| compound | space group | method | calculated G0W0 band gap without excitonic effects [eV] |
|---|---|---|---|
| Hg2ZnS3 | Cmc21, #36 | G₀W₀@r²SCAN, before the exciton | 1.27 |